First-principles data

(100)-oriented Si0.5Ge0.5 (2×1 surface reconstruction, termination of 1 Cl/dimer atom), recoil ejection of SiCl from the surface, kick 25° from the outward normal at a random open azimuth to the group SiCl as a whole, which has 3 Si-Ge bonds to the surface and whose Si lies 2.03 Å below the highest atom, 1.22 nm² cell at 0 K, one trajectory after a recoil of 7.851 eV / r²SCAN molecular dynamics / kinetic energy of SiCl along the surface normal at t = 12.3 fs: 5.50 eV / kinetic energy of SiCl along the surface normal at t = 26.2 fs: 3.56 eV / kinetic energy of SiCl along the surface normal at t = 43.06 fs: 2.19 eV / kinetic energy of SiCl along the surface normal at t = 63.68 fs: 1.83 eV / kinetic energy of SiCl along the surface normal at t = 86.32 fs: 1.54 eV / kinetic energy of SiCl along the surface normal at t = 109.57 fs: 1.29 eV